## a regular N atom (as a self-trapping site) near the interface of SiO2 on Si3N4, 3.1 Å into the amorphous Si3N4 from interface 1, at a site bonded to 3 Si
r2SCAN results
remark: one site in one model; the glass itself may hold the carrier; the same calculation in HSE06 missed its lab check
(0/-1) charge transition level above the a-Si3N4 VBM: 2.61 eV
(-1/-2) charge transition level above the a-Si3N4 VBM: 3.28 eV